Compound  Symmetry  System  Functional  Remark  Result  experiment
trigonal InSrNaF6  P312, trigonal  fixed NaSrGaF6 cell  HSE06+BSE  -  binding energy Eb of the lowest-energy direct exciton 2.185 eV; lowest bright exciton energy 5.987 eV; refractive index at 589 nm including excitonic effects 1.520  -
LuInNb2O8  Cm  -  HSE06+BSE  doubtful  binding energy Eb of the lowest-energy direct exciton 1.088 eV; lowest bright exciton energy 4.637 eV; refractive index at 589 nm including excitonic effects 2.135  -
rhombohedral PbK2Se2O8  R-3m, rhombohedral  (11-20) in-plane biaxial strain of -2.4%  HSE06+BSE  -  binding energy Eb of the lowest-energy direct exciton 1.503 eV; lowest bright exciton energy 4.859 eV; refractive index at 589 nm including excitonic effects 1.947  -
tetragonal magnesium sulfate (MgSO4)  I-4, tetragonal  -  HSE06+BSE  -  binding energy Eb of the lowest-energy direct exciton 1.941 eV; refractive index at 589 nm including excitonic effects 1.472  MgSO4 (orthorhombic): refractive index = 1.56 (at 589 nm, 298 K)
trigonal BiZnCsF6  P312, trigonal  (10-10) in-plane biaxial strain of -1.5%  G0W0+BSE  -  binding energy Eb of the lowest-energy direct exciton 1.803 eV; lowest bright exciton energy 6.302 eV; refractive index at 589 nm including excitonic effects 1.535  -
tetragonal scandium tantalate (ScTaO4)  I-4m2, tetragonal  -  HSE06+BSE  -  binding energy Eb of the lowest-energy direct exciton 0.521 eV; lowest bright exciton energy 4.047 eV; refractive index at 589 nm including excitonic effects 2.253  -
orthorhombic ordered Cs0.25K0.75Cl  Cmmm, orthorhombic  -  HSE06+BSE  -  binding energy Eb of the lowest-energy direct exciton 1.097 eV; lowest bright exciton energy 5.084 eV; refractive index at 589 nm including excitonic effects 1.701  -
β-ZrBaP2O8  -  -  HSE06+BSE  -  binding energy Eb of the lowest-energy direct exciton 1.117 eV; lowest bright exciton energy 5.038 eV; refractive index at 589 nm including excitonic effects 1.809  -
monoclinic aluminum arsenate (AlAsO4)  P2_1, monoclinic  -  HSE06+BSE  -  binding energy Eb of the lowest-energy direct exciton 1.855 eV; refractive index at 589 nm including excitonic effects 1.587  AlAsO4 (trigonal, P3121): refractive index = 1.596 (at 589.6 nm)
orthorhombic TlCs2Cl3  Immm, orthorhombic  (001) in-plane biaxial strain of -1.5%  HSE06+BSE  -  binding energy Eb of the lowest-energy direct exciton 1.232 eV; lowest bright exciton energy 3.850 eV; refractive index at 589 nm including excitonic effects 1.938  -
orthorhombic TiHf2GeO8  C222, orthorhombic  fixed Hf2SnGeO8 cell  G0W0+BSE  -  binding energy Eb of the lowest-energy direct exciton 0.899 eV; lowest bright exciton energy 4.272 eV; refractive index at 589 nm including excitonic effects 2.149  -
tetragonal gallium vanadate (GaVO4)  I-4, tetragonal  -  HSE06+BSE  -  binding energy Eb of the lowest-energy direct exciton 2.674 eV; lowest bright exciton energy 3.178 eV; refractive index at 589 nm including excitonic effects 1.782  -
rhombohedral gadolinium aluminate (GdAlO3)  R-3c, rhombohedral  -  HSE06+BSE  doubtful  binding energy Eb of the lowest-energy direct exciton 1.000 eV; lowest bright exciton energy 5.517 eV; refractive index at 589 nm including excitonic effects 1.950  -
cubic ordered NaBr0.25Cl0.75  Pm-3m, cubic  -  HSE06+BSE  -  binding energy Eb of the lowest-energy direct exciton 0.794 eV; lowest bright exciton energy 5.304 eV; refractive index at 589 nm including excitonic effects 1.796  -
trigonal BiZnCsBr6  P312, trigonal  -  HSE06+BSE  -  binding energy Eb of the lowest-energy direct exciton 0.995 eV; lowest bright exciton energy 3.426 eV; refractive index at 589 nm including excitonic effects 2.203  -
cubic AlLiCs2Cl6  Fm-3m, cubic  (111) in-plane biaxial strain of +1.5%  HSE06+BSE  -  binding energy Eb of the lowest-energy direct exciton 0.883 eV; refractive index at 589 nm including excitonic effects 1.860  -